Calculated properties

r²SCAN+rVV10 gives a sheet of W2S3Se (space group Cm) (1 layer) a directional harmonic mean hole mass ⟨1/mh*⟩⁻¹ of 0.424 m_e.
PBEsol+SOC predicts that the (10-10) surface of Fe7Co2 (space group P-3m1) (3.4 Å film) has a computed band-gap energy of 0.00 eV.
r2SCAN gives HfCo6Ga5(010) (space group Cmmm) (12.2 Å slab) (remark: doubtful) an electronic DOS in a window of about ±0.2 eV centered on the Fermi energy of 0.376 states/eV per atom and a spin polarisation of the electronic states near the Fermi level of 5.96 %.
r2SCAN predicts that Ti2V2C3N (space group R-3m) has a volume of 9.3 Å3/atom.